Simulation summary

Compound & Space group & System & Method & Remark & Result \\
\hline
heterostructure of SiO$_{2}$ on 4H-SiC with (1$\bar{1}$00) substrate orientation & - & Si atom (bonded to 2 O at 1.64 to 1.66 Å, 1 C at 1.87 Å and 1 Si at 2.51 Å; 1.5 Å from the defect's centre; 0.4 Å into the amorphous SiO2 from the interface) at an O vacancy (charge 0; 0.3 Å into the amorphous SiO2 from the interface) in a stack & r2SCAN ΔSCF on HSE06 geometries & atoms' shifts narrowly missed their lab check; one small model of the interface; the frozen core made Si's shifts 12% too large in test molecules & Si 2p core-level shift (CLS) referenced to the same atom in the defect-free cell -0.77 eV \\
4H-SiC & - & carbon–titanium defect pair ($\mathrm{C_{i}}$–$\mathrm{Ti_{Si}}$), 4H polytype, charge +2, on the Si site with 4 C at 1.88 to 1.89 Å and the C site with 4 Si at 1.89 Å, atom: Si with 4 C at 1.84 to 1.89 Å, 1.9 Å from the defect & r2SCAN ΔSCF & such values missed their lab check; the frozen core may make Si's shifts 10 to 20% too large & Si 2p binding energy shift with respect to the corresponding site in the pristine bulk 1.16 eV; Si 2p binding energy minus its site-averaged value in the defect-free lattice 1.18 eV; initial-state contribution to the Si 2p core-level shift relative to the same site in the perfect crystal 1.21 eV; core-hole screening component of the silicon 2p XPS chemical shift vs. the same crystallographic site in the defect-free crystal -0.05 eV \\
pseudomorphic Si/Si$_{0.75}$Ge$_{0.25}$(001) & - & Si atom (bonded to 4 Si at 2.35 to 2.37 Å; 2.9 Å from the defect's centre; 7.6 Å into the Si0.75Ge0.25 from the interface) at interstitial H (charge -1; 7.7 Å into the Si0.75Ge0.25 from the interface) in a stack & PBEsol ΔSCF on HSE06 geometries & atoms' shifts narrowly missed their lab check; one small model of the interface; the frozen core made Si's shifts 12% too large in test molecules & Si 2p XPS chemical shift relative to the average binding energy inside defect-free Si$_{0.75}$Ge$_{0.25}$ -0.25 eV; Si 2p initial-state shift with respect to the average binding energy in the interior of the Si$_{0.75}$Ge$_{0.25}$ without the defect -0.28 eV; final-state shift ΔE$_{fin}$(Si 2p) relative to the defect-free Si$_{0.75}$Ge$_{0.25}$ interior mean 0.03 eV \\
amorphous SiO2 on monolayer MoS2 & - & Si atom (bonded to 3 O at 1.59 to 1.60 Å and 1 S at 2.33 Å; 2.6 Å from the defect's centre; 1.4 Å into the amorphous SiO2 from the interface) at an O vacancy (charge +2; 1.8 Å into the amorphous SiO2 from the interface) in a stack & HSE06 ΔSCF on HSE06+D3(BJ) geometries & atoms' shifts narrowly missed their lab check; one small model of the interface; includes a wider rearrangement of the stack; the frozen core made Si's shifts 12% too large in test molecules & Si 2p core-level shift (CLS) referenced to the same atom in the defect-free cell 1.00 eV \\
monoclinic-phase (001) HfO$_{2}$ on top of a-SiO$_{2}$ & - & Si atom (bonded to 3 O at 1.62 to 1.64 Å and 1 Si at 2.32 Å; 1.4 Å from the defect's centre; 6.7 Å into the amorphous SiO2 from the other interface) at an O vacancy (charge 0; 6.2 Å into the amorphous SiO2 from the interface) in a stack & r2SCAN ΔSCF on HSE06 geometries & atoms' shifts narrowly missed their lab check; one small model of the interface; the frozen core made Si's shifts 12% too large in test molecules & Si 2p core-electron binding energy shift (ΔCEBE), zeroed at the interior average of the amorphous SiO$_{2}$ film without the defect -1.12 eV \\
Ge & - & silicon–gallium defect pair (SiGe–GaGe), at the measured lattice, charge -1, atom: Si with 1 Ga at 2.38 Å and 3 Ge at 2.40 Å, part of the defect & HSE06 ΔSCF on r2SCAN geometries & such values missed their lab check; one k-point can split like atoms by about 0.3 eV; the frozen core may make Si's shifts 10 to 20% too large & Si 2p core-level shift with respect to Si_Ge in the 0 charge state -0.59 eV \\
Hf0.5Zr0.5O2/SiO2 on Si(001) & - & Si atom (bonded to 4 O at 1.59 to 1.69 Å; 2.5 Å from the defect's centre; 0.9 Å into the amorphous SiO2 from the SiO2/Hf0.5Zr0.5O2 interface nearest the channel's lower face) at interstitial H (charge -1; 1.6 Å into the amorphous Hf0.5Zr0.5O2 from the SiO2/Hf0.5Zr0.5O2 interface nearest the channel's lower face) in a stack & HSE06 ΔSCF & atoms' shifts narrowly missed their lab check; one small model of the interface; includes a wider rearrangement of the stack; the frozen core made Si's shifts 12% too large in test molecules & Si 2p core-level shift (CLS) referenced to the same atom in the defect-free cell -0.18 eV \\
HfO$_{2}$/SiO$_{2}$ bilayer on (001) silicon & - & Si atom (bonded to 1 O at 1.61 Å and 3 Si at 2.33 to 2.35 Å; bonded to the added O; 7.5 Å into the Si from the Si/SiO2 interface at the channel's upper face) at interstitial O (charge 0; 6.5 Å into the Si from the Si/SiO2 interface at the channel's upper face) in a stack & HSE06 ΔSCF & atoms' shifts narrowly missed their lab check; one small model of the interface; the frozen core made Si's shifts 12% too large in test molecules & Si 2p BE shift (zero at the mean line inside defect-free Si) 0.55 eV \\
orthorhombic Hf0.5Zr0.5O2(100) on amorphous SiO2 & - & Si atom (bonded to 4 O at 1.57 to 1.68 Å; 2.8 Å from the defect's centre; 1.0 Å into the amorphous SiO2 from the interface) at an O vacancy with added F (charge +1; 0.4 Å into the orthorhombic Hf0.5Zr0.5O2 from the interface) in a stack & HSE06 ΔSCF & atoms' shifts narrowly missed their lab check; one small model of the interface; the alloy is an ordered stand-in; the frozen core made Si's shifts 12% too large in test molecules & Si 2p core-level shift (CLS) referenced to the same atom in the defect-free cell 0.55 eV \\
amorphous HfO2 and amorphous SiO2 between TiN(001) electrodes with 1.7 more O per nm² & - & Si atom (bonded to 3 O at 1.61 to 1.66 Å and 1 Si at 2.41 Å; 1.4 Å from the defect's centre; 5.3 Å into the amorphous SiO2 from the electrode's outer plane) at an O vacancy (4.1 Å into the amorphous SiO2 from the electrode's outer plane) in a stack & LAK ΔSCF on r2SCAN geometries & atoms' shifts narrowly missed their lab check; one small model of the interface; the stack has a lower, rebuilt form; the shift's zero is unsure by a few tenths of an eV; the frozen core made Si's shifts 12% too large in test molecules & shift in the silicon 2p core-electron binding energy from its mean between 3 and 5.5 Å from the metal in defect-free amorphous SiO$_{2}$ -0.16 eV \\
SiO$_{2}$-covered Si(110) & - & Si atom (bonded to 2 O at 1.60 to 1.61 Å, 1 Cl at 2.03 Å and 1 Si at 2.32 Å; bonded to the added Cl; 1.3 Å into the amorphous SiO2 from the interface) at a Si dangling bond (backed by two O and one Si) with added Cl (charge 0; 1.8 Å into the amorphous SiO2 from the interface) in a stack & HSE06 ΔSCF & atoms' shifts narrowly missed their lab check; one small model of the interface; the frozen core made Si's shifts 12% too large in test molecules; includes this model's interface dipole & Si 2p BE shift (zero at the mean line inside defect-free Si) 2.54 eV \\
Si$_{2}$N$_{2}$O-covered Si(001) & - & Si atom (bonded to 3 O at 1.63 to 1.66 Å and 1 Si at 2.47 Å; 1.4 Å from the defect's centre; 1.3 Å into the amorphous Si2N2O from the interface) at an O vacancy (charge 0; 0.1 Å into the Si from the interface) in a stack & PBEsol ΔSCF on HSE06 geometries & atoms' shifts narrowly missed their lab check; one small model of the interface; the frozen core made Si's shifts 12% too large in test molecules & Si 2p core-level shift (CLS) referenced to the same atom in the defect-free cell -0.77 eV; Si 2p binding-energy shift excluding final-state screening, vs. the same atom with no defect -0.01 eV; Si 2p ΔBE, final-state part (with defect minus without, same atom) -0.76 eV \\
HfO$_{2}$/SiO$_{2}$ on (001) Si$_{0.75}$Ge$_{0.25}$ coherently strained to silicon & - & Si atom (bonded to 1 Cl at 2.08 Å, 2 Ge at 2.34 Å and 1 Si at 2.46 Å; bonded to the added Cl; 0.8 Å into the Si0.75Ge0.25 from the Si0.75Ge0.25/SiO2 interface at the channel's lower face) at a Si dangling bond (backed by two Ge and one Si) with added Cl (charge 0; 0.1 Å into the Si0.75Ge0.25 from the Si0.75Ge0.25/SiO2 interface at the channel's lower face) in a stack & r2SCAN ΔSCF on HSE06 geometries & atoms' shifts narrowly missed their lab check; one small model of the interface; the alloy is an ordered stand-in; the frozen core made Si's shifts 12% too large in test molecules & Si 2p core-level shift (CLS) referenced to the same atom in the defect-free cell 0.74 eV \\
SiO$_{2}$/Si$_{3}$N$_{4}$ stack & - & Si atom (bonded to 3 N at 1.74 to 1.77 Å and 1 Se at 2.19 Å; bonded to the added Se; 6.0 Å into the amorphous Si3N4 from the other interface) at an N dangling bond (backed by two Si) with Se in place of the N (charge 0; 5.6 Å into the amorphous Si3N4 from the interface) in a stack & PBEsol ΔSCF on HSE06 geometries & atoms' shifts narrowly missed their lab check; one small model of the interface; the frozen core made Si's shifts 12% too large in test molecules & Si 2p core-level shift (CLS) referenced to the same atom in the defect-free cell -0.32 eV; Si 2p binding-energy shift excluding final-state screening, vs. the same atom with no defect -0.01 eV; Si 2p ΔBE, final-state part (with defect minus without, same atom) -0.31 eV \\
hexagonal La2O3 & P-3m1 & Si on La's site next to interstitial H, charge +2, atom: Si with 4 O at 1.65 to 1.67 Å, part of the defect & r2SCAN ΔSCF & such values missed their lab check; the frozen core may make Si's shifts 10 to 20% too large & Si 2p core-level shift with respect to Si_La in the +1 charge state 0.11 eV; Si 2p BE shift due to initial-state effects, relative to the Si-on-La defect at q = +1 0.10 eV; Si 2p XPS shift due to final-state effects (referenced to silicon substituting for lanthanum in the +1 charge state) 0.01 eV \\
HfO$_{2}$/SiO$_{2}$ on (001) Si$_{0.5}$Ge$_{0.5}$ coherently strained to silicon & - & Si atom (bonded to 1 O at 1.68 Å, 2 Si at 2.39 to 2.48 Å and 1 Ge at 2.47 Å; 1.3 Å from the defect's centre; 0.3 Å into the Si0.5Ge0.5 from the Si0.5Ge0.5/SiO2 interface at the channel's upper face) at an O vacancy (charge 0; 0.1 Å into the amorphous SiO2 from the Si0.5Ge0.5/SiO2 interface at the channel's upper face) in a stack & PBEsol ΔSCF on HSE06 geometries & atoms' shifts narrowly missed their lab check; one small model of the interface; the alloy is an ordered stand-in; the frozen core made Si's shifts 12% too large in test molecules & Si 2p XPS chemical shift relative to the average binding energy inside defect-free Si$_{0.5}$Ge$_{0.5}$ 1.13 eV; Si 2p initial-state shift with respect to the average binding energy in the interior of the Si$_{0.5}$Ge$_{0.5}$ without the defect 0.91 eV; final-state shift ΔE$_{fin}$(Si 2p) relative to the defect-free Si$_{0.5}$Ge$_{0.5}$ interior mean 0.22 eV \\